Simulation summary

- low quartz (silica), Re substitutional on Si (Re_Si), charge -1, spin 2, about C2 symmetry, nucleus: O with 2 Si at 1.62 to 1.63 Å, 4.28 Å from the atom with the most spin, mean of 2 alike: PBEsol on HSE06 geometries (remark: the ground state is unsure) ¹⁷O isotropic hyperfine coupling constant -0.98 MHz, electron–nuclear dipolar coupling constant T for ¹⁷O (A∥ = A_iso + 2T) -0.38 MHz, electric quadrupole interaction constant eQV_zz/h of O-17 -4.44 MHz, spin density integrated over the atom's Voronoi cell 0.008 electrons
- monoclinic HfO2 (P21/c), C on O's site, charge +1, spin 1/2, on the O site with 3 Hf at a mean 2.08 Å, about C1 symmetry, nucleus: O with 4 Hf at 2.12 to 2.24 Å, 2.68 Å from the atom with the most spin: PBEsol on HSE06 geometries ¹⁷O isotropic hyperfine coupling constant -4.51 MHz, electron–nuclear dipolar coupling constant T for ¹⁷O (A∥ = A_iso + 2T) -2.11 MHz, electric quadrupole interaction constant eQV_zz/h of O-17 -0.78 MHz, spin density integrated over the atom's Voronoi cell 0.015 electrons